Calculated properties

cubic Ta3Cr in Pm-3n was studied in PBEsol+SOC, where its electronic density of states near the Fermi level (within about 0.2 eV) equals 0.958 states/eV per atom, its largest single-site spin moment (m_max) equals 1.539 μ_B and its maximum absolute m_orb over all atomic sites equals 0.096 μ_B.
Within BEEF-vdW, tetragonal Zr2ZnIn in I4/mmm is found to have an electronic density of states near the Fermi level (within about 0.2 eV) of 0.801 states/eV per atom and an average Fermi velocity of 4.031 10⁵ m/s.
Ti in P6/mmm was studied in SCAN, where its electronic density of states near the Fermi level (within about 0.2 eV) equals 0.857 states/eV per atom and its average Fermi velocity equals 2.286 10⁵ m/s.
Within optB88-vdW, trigonal Ge3C in P3m1 is found to have an electronic density of states near the Fermi level (within about 0.2 eV) of 0.189 states/eV per atom and an average Fermi velocity of 4.432 10⁵ m/s.
trigonal Cu2Ga2Al in P-3m1 was studied in HSE06, where its electronic density of states near the Fermi level (within about 0.2 eV) equals 0.307 states/eV per atom.
orthorhombic Pd3Bi in Pmmn (on the lattice of Pd3Sn) was studied in r2SCAN-L, where its electronic density of states near the Fermi level (within about 0.2 eV) equals 0.547 states/eV per atom.
hexagonal vanadium diboride was studied in HLE17, where its electronic density of states near the Fermi level (within about 0.2 eV) equals 0.429 states/eV per atom and its average Fermi velocity equals 4.307 10⁵ m/s.
orthorhombic TaSi in Pnma (+1% uniaxial strain along [001], other dimensions held) was studied in OFR2, where its electronic density of states near the Fermi level (within about 0.2 eV) equals 0.507 states/eV per atom, its strain energy Es equals 1.899 meV per atom and its uniaxial stress σ (positive in tension) equals 4.197 GPa.
Within PBEsol, cubic Ba2LaPdO6 in Fm-3m is found to have an electronic density of states near the Fermi level (within about 0.2 eV) of 0.815 states/eV per atom, a Hill-averaged shear modulus GH of 44.06 GPa, a modulus of elasticity (Hill average) of 118.9 GPa, a single-crystal elastic constant C11 of 260.9 GPa, a single-crystal elastic constant C12 of 66.22 GPa and a single-crystal elastic constant C44 of 24.24 GPa.
orthorhombic TiRu2IrAl2 in Cmmm was studied in LDA (VWN), where its electronic density of states near the Fermi level (within about 0.2 eV) equals 0.383 states/eV per atom.
Within r2SCAN, Hf3TiN4 in Pmmm is found to have an electronic density of states near the Fermi level (within about 0.2 eV) of 0.342 states/eV per atom.
cubic Ba3MgO in Pm-3m (+2% biaxial strain in the (001) plane) was studied in r2SCAN, where its electronic density of states near the Fermi level (within about 0.2 eV) equals 0.884 states/eV per atom, its strain energy Es equals 1.820 meV per atom and its average in-plane stress (σxx + σyy)/2 (tensile > 0) equals 0.461 GPa.
tetragonal Ag2Au in I4/mmm (+3% biaxial strain in the (001) plane) was studied in SCAN, where its electronic density of states near the Fermi level (within about 0.2 eV) equals 0.255 states/eV per atom, its average Fermi velocity equals 12.39 10⁵ m/s and its average in-plane stress (σxx + σyy)/2 (tensile > 0) equals 1.574 GPa.
Within r2SCAN, full-Heusler HfPd2Sn (+1.6% biaxial strain in the (001) plane) is found to have an electronic density of states near the Fermi level (within about 0.2 eV) of 0.368 states/eV per atom, an average Fermi velocity of 5.453 10⁵ m/s, a strain energy Es of -0.822 meV per atom and an average in-plane stress (σxx + σyy)/2 (tensile > 0) of -0.232 GPa.
Within HSE12s, cubic Tl4SbBi3 in P-43m (on the lattice of In4SbBi3) is found to have an electronic density of states near the Fermi level (within about 0.2 eV) of 0.103 states/eV per atom.
Within PBEsol, cubic AgPtAs in F-43m is found to have an electronic density of states near the Fermi level (within about 0.2 eV) of 0.468 states/eV per atom, an average Fermi velocity of 7.216 10⁵ m/s, a single-crystal elastic constant C11 of 135.7 GPa, a single-crystal elastic constant C12 of 130.2 GPa, a single-crystal elastic constant C44 of -13.82 GPa and a polarization-averaged intraband plasma energy of 5.858 eV.